First-principles data

RhCuB (Fdd2) | DFT (r2SCAN) | product of resistivity and electron mean free path along the least favourable axis: 33.0 ×10⁻¹⁶ Ω m²
BaAgIn2 (R-3m) | DFT (r2SCAN) | product of resistivity and electron mean free path along the least favourable axis: 44.8 ×10⁻¹⁶ Ω m²
ZrMn3 (P1) | DFT (r2SCAN) | product of resistivity and electron mean free path along the least favourable axis: 60.6 ×10⁻¹⁶ Ω m²
Sc2IrGa3 (Fmmm) | DFT (r2SCAN) | product of resistivity and electron mean free path along the least favourable axis: 28.2 ×10⁻¹⁶ Ω m²
La2Pd3AgSi4 (P-4m2) | DFT (r2SCAN) | product of resistivity and electron mean free path along the least favourable axis: 23.5 ×10⁻¹⁶ Ω m²
V2WMo3 (Cmmm) | DFT (r2SCAN) | product of resistivity and electron mean free path along the least favourable axis: 10.0 ×10⁻¹⁶ Ω m²
NbRh4Pt4 (I4/mmm) | DFT (r2SCAN) | product of resistivity and electron mean free path along the least favourable axis: 8.27 ×10⁻¹⁶ Ω m²
V2CoAl (I4/mmm) | DFT (r2SCAN) | product of resistivity and electron mean free path along the least favourable axis: 28.7 ×10⁻¹⁶ Ω m² | transport spin polarization Pt: 1 %